DFT results

alpha-GeSe (Pnma), Br on Se's site by r2SCAN+rVV10 -> bromine Bader net charge at a total defect charge of +1 -0.51 e, bromine Bader net charge at a total defect charge of -1 -0.56 e
B-Ta2O5 (C2/c), Br_{O} center, 4e site, 2-fold Ta coordination, ⟨d⟩ = 1.91 Å by r2SCAN -> bromine Bader net charge at a total defect charge of +3 0.34 e, bromine Bader net charge at a total defect charge of +1 -0.51 e